DFT results

| crystal | theory | equilibrium interfacial distance d_0 [angstrom] |
|---|---|---|
| Al(001) on MoO2(010) (tugarinovite structure) | r2SCAN+rVV10 | 1.00 |
| Bi(0001) in contact with ZnO(11−20) (wurtzite type) | r2SCAN+rVV10 | 2.39 |